DFT results

* the gas-phase insertion SiCl(CH3)3 + SiF2 → CH3SiCl(CH3)SiF2CH3: ωB97X-D3(BJ) length of the reacting Si–C bond in the first reactant 1.86 angstrom, BO_Mayer(Si–C) of the reacting bond in reactant 1 1.15, Hirshfeld charge q_Si in reactant 1 0.39 e
* unsupported (111) nanosheet comprising 6 cationic layers of m-HfO$_2$ (P21/c), bare, 1 La_Hf + 1 H_i per 49 Å² cell, dopants in the second cation layer: r2SCAN+rVV10 (remark: this method missed its lab check) segregation energy relative to the film center (negative if favorable) -1.037 eV per La
* alpha-gallium oxide [R$\bar{3}$c, rhombohedral], point defect $\mathrm{Cl_{O}}$, net charge +1 per defect, number density 1 x 10^20/cm^3, scattering by free charge carriers excluded: r2SCAN + T-matrix and Boltzmann transport (remark: this method missed its lab check on dopants that give free carriers; the defect's scattering is probably a little low) average phonon-defect scattering rate at 1.5 THz 0.90 ns⁻¹, average phonon-defect scattering rate at 2 THz 3.3 ns⁻¹, average phonon-defect scattering rate at 3 THz 45 ns⁻¹, average phonon-defect scattering rate at 4 THz 83 ns⁻¹, average phonon-defect scattering rate at 6 THz 75 ns⁻¹, average phonon-defect scattering rate at 8 THz 100 ns⁻¹
* quartz (silica) [P3$_2$21, trigonal], $\mathrm{Ge_{Si}}$–$\mathrm{Vac_{Si}}$ complex, energetically preferred configuration in each charge state: HSE06 hybrid DFT (remark: depends on the cell's size; not checked against measurements) acceptor ionization energy (0/-1) 3.85 eV, rate of change with pressure of E$_T$ − E$_V$ for the (0/-1) level -322 meV/GPa, pressure dependence of the (0/-1) level depth below E$_C$, d(E$_C$ − E$_T$)/dP 427 meV/GPa
* subsurface interstitial H under the Al/Ru-terminated RuAl(110) surface, the most weakly bound atom of an adsorbed layer of 10.5 H atoms/nm² (8 per cell), with the others left on the surface, most stable site 2.15 to 4.3 Å deep: rev-vdW-DF2 smallest of the three hydrogen vibration frequencies in the rigid-lattice approximation 1050 1/cm, vibrational wavenumber of H in the frozen host (intermediate mode of three) 1068 1/cm, highest of the three vibrational frequencies of H (host atoms fixed) 1786 1/cm
* interstitially incorporated Mg in amorphous WO$_3$, defect charge +2, ensemble average over cells: DD-PBE0 on r2SCAN geometries (remark: not checked against measurements; a learned potential made the glass; a saddle is unconfirmed) activation barrier for moving 10 Å from the ground-state site 1.99 eV
* zinc-blende AlAs [F-43m], vacancy of As next to interstitial H, charge -2, atom: Al with 1 H at 1.84 Å, 2 Al at 2.66 to 2.67 Å and 3 As at 2.67 to 2.92 Å, part of the defect: HSE06 ΔSCF on r2SCAN geometries (remark: such values missed their lab check, which had only other elements; one k-point can split like atoms by about 0.3 eV) Al 2p core-level binding energy shift from the defect-free crystal -1.05 eV
* Ir(111) (clean surface), C atom (in CH3; bonded to 3 H, and to Ir of the surface) of the adsorbed product of the step OMe* → O* + CH3* (earlier: OMe is adsorbed alone), surface concentration Γ = 0.98 nm⁻²: r2SCAN ΔSCF on r2SCAN+rVV10 geometries (remark: the product may have lower forms) E$_B$(C 1s) (E$_F$ = 0, calibrated to one experimental line) 282.47 eV
* amorphous In-Ga-Zn oxide (In:Ga:Zn = 1:1:2), O atom (bonded to 2 Ga and 1 Zn; 2.63 Å from the defect) (the lower in coupling of 2 such) at an O vacancy with one H 3.7 Å away (charge -1; as H on metal; the missing O was bonded to 2 Ga and 1 Zn; the metals nearest to the vacant site are Zn at 1.4 Å, In at 1.9 Å, Zn at 2.3 Å, Ga at 3.0 Å and Zn at 3.3 Å): LAK on r2SCAN geometries (remark: such values missed their lab check; a learned potential made the glass; metals trap two of the electrons, and in HSE06 such forms are almost never as stable as charge +1) ¹⁷O quadrupole coupling constant (C_Q) 4.45 MHz
* ordered inverse spinel zinc orthostannate [P4$_1$22, tetragonal], point defect $\mathrm{Cu_{i}}$: DD-RSH-CAM (remark: a lower state may be missing; the carriers may be the host's own; a charge may not be stable; this method missed its lab check) most positive thermodynamically stable charge state 3 e
* tungsten (W) [Pm$\bar{3}$n, cubic], Os impurity: PBEsol on r2SCAN geometries (remark: the same calculation in r2SCAN missed its lab check on differences between solutes) equilibrium activation energy for diffusion by the vacancy mechanism, relative to its most stable site 7.03 eV
* I-doped 2H-MoS$_2$ (P63/mmc) with 1% of S sites substituted (3.7×10²⁰ cm⁻³), bulk layered structure, periodically repeated neutral impurities, r2SCAN+rVV10 lattice of the pure host, spin-orbit coupling not included: r2SCAN on r2SCAN+rVV10 geometries (remark: not checked against measurements; its carriers are neither clearly free nor bound) shift of the valence band maximum on doping, referenced to the host atomic cores -0.007 eV, unfolded weight at the valence band edge E$_v$ 99 %, I-projected weight of the valence-band edge 0.1 %, valence-band-edge spin splitting ΔE$_v$ (minority − majority) 0.012 eV
* reaction Mo((CH3)3CN)2(N(CH3)2)2(g) + 2 SiH3CH3(g) → MoSi2(s) + 2 (CH3)3CNH2(g) + 2 CH3NCH2(g) + C2H4(g) + 3 H2(g): ωB97M(2) with measured sublimation enthalpies and rev-vdW-DF2's formation energy of the solid (remark: the same calculation in ωB97M-V missed its lab check) reaction enthalpy at 298 K 0.27 eV
* amorphous gallium zinc oxide with an atomic Ga:Zn ratio of 5:1, Ga atom (bonded to 5 O; 3.70 Å from the defect) at interstitial H (charge -1; as H on metal; nearest metals Ga at 1.5 Å, Zn at 2.0 Å, Ga at 3.0 Å, Ga at 3.3 Å and Ga at 3.3 Å): HSE06 on r2SCAN geometries (remark: such values missed their lab check; a learned potential made the glass; usually not the lowest form at this charge; includes a lasting rearrangement of the glass; the sign means little, as η is near 1) ⁷¹Ga quadrupole coupling constant (C_Q) -8.8 MHz
* reaction Mo(CH2CHCH2)Cp(CO)2* → Mo(CH2CHCH2)Cp(CO)* + CO* on Mo(321) precovered with 6.6 CO per nm², surface cell area 1.67 nm²: optB88-vdW//rev-vdW-DF2 (remark: the same calculation in rev-vdW-DF2 missed its lab check on clean surfaces' barriers; the saddle has no imaginary mode on a rigid slab; the clean surface was searched harder than the layer; the saddle is mainly another motion than the bond's breaking) change in apparent activation energy relative to the clean surface, both measured from the gas phase 1.36 eV
* the aqueous cleavage of the W-O bond of WO2(OH)-OWO2OH (a cluster model of WO3) by HF2⁻, 2 further explicit waters, etchant at 1 mol/L, a path on which the metal first binds the new group: ωB97M-V/C-PCM//B3LYP-D4 (remark: this method missed its lab check; rough, as its top isn't a saddle; the metal has fewer neighbors than in many solids, so may react far more easily than its film; the metal may hold too few waters; ωB97M-V's barriers on metals are below measured ones; forms with a further bridge, which can be much lower, were left out) effective activation Gibbs energy at 25 °C (maximum rise above the lowest preceding minimum, reactants included) 39.7 kJ mol⁻¹, decadic logarithm of the Eyring–Polanyi rate per bond in s⁻¹ at 25 °C with etchant at 1 mol dm⁻³ 5.8